Simulation summary

| Formula | Symmetry | System | Functional | Remark | Result |
|---|---|---|---|---|---|
| Ti2CuAg3 | P-6m2, no. 187 | - | r²SCAN | - | D(E) averaged from about 0.2 eV below to about 0.2 eV above EF 0.697 states/eV per atom |
| TaFePtPd | I-4m2, no. 119 | - | HSE | - | D(E) averaged from about 0.2 eV below to about 0.2 eV above EF 0.376 states/eV per atom; spin polarisation near the Fermi level -21.32 %; maximum site-projected spin moment 2.931 Bohr magnetons |
| MnGa | P2_13, no. 198 | at a pressure of 15 GPa | SCAN | - | D(E) averaged from about 0.2 eV below to about 0.2 eV above EF 0.551 states/eV per atom; spin polarisation near the Fermi level -45.70 %; maximum site-projected spin moment 3.055 Bohr magnetons |
| MgRuPdIn | F-43m | -2.4% biaxial strain in the (111) plane, other dimensions held | r2SCAN-L | - | D(E) averaged from about 0.2 eV below to about 0.2 eV above EF 0.405 states/eV per atom; mean magnitude of the group velocity on the Fermi surface 5.710 10⁵ m/s; elastic strain energy 20.84 meV per atom; average in-plane stress (tensile positive) -9.040 GPa |
| BaMgZn | P4/nmm, no. 129 | - | DFT-LDA | doubtful: the average over energy may be far from the value at the Fermi level itself, and can even change the other way | D(E) averaged from about 0.2 eV below to about 0.2 eV above EF 0.760 states/eV per atom |
| Sc2InAlC | P4/mmm | - | GGA-PBEsol | - | D(E) averaged from about 0.2 eV below to about 0.2 eV above EF 0.186 states/eV per atom; Voigt–Reuss–Hill shear modulus 84.99 GPa; polycrystalline Young's modulus (Hill) 203.1 GPa; c11 234.8 GPa; c12 21.38 GPa; c13 70.98 GPa |
| Hf2MnRu | Fm-3m, no. 225 | - | revTPSS | - | D(E) averaged from about 0.2 eV below to about 0.2 eV above EF 0.778 states/eV per atom; mean magnitude of the group velocity on the Fermi surface 3.933 10⁵ m/s; spin polarisation near the Fermi level -44.63 %; maximum site-projected spin moment 0.413 Bohr magnetons |
| RhAsO4 | Cmmm | on the lattice of RhSbO4 | DFT-LDA | - | D(E) averaged from about 0.2 eV below to about 0.2 eV above EF 0.394 states/eV per atom |
| FeIr2Mg3 | P4/mmm, no. 123 | - | HSE | not the ground state | D(E) averaged from about 0.2 eV below to about 0.2 eV above EF 0.224 states/eV per atom; spin polarisation near the Fermi level 1.44 %; maximum site-projected spin moment 3.328 Bohr magnetons |
| WTi2TaC4 | R3m | - | r²SCAN | - | D(E) averaged from about 0.2 eV below to about 0.2 eV above EF 0.321 states/eV per atom |
| La3YBi4 | Cmmm, no. 65 | sheared by +6.75% between the [100] and [001] axes | r2SCAN+SOC | - | D(E) averaged from about 0.2 eV below to about 0.2 eV above EF 0.141 states/eV per atom; elastic strain energy 27.44 meV per atom; shear stress 3.718 GPa |
| IrGe2 | Fm-3m | on the lattice of IrSn2 | r²SCAN | - | D(E) averaged from about 0.2 eV below to about 0.2 eV above EF 0.474 states/eV per atom; mean magnitude of the group velocity on the Fermi surface 6.692 10⁵ m/s; isotropically averaged Drude plasma energy 5.396 eV; bulk resistivity × MFP, directional mean 12.98 10⁻¹⁶ Ω m² |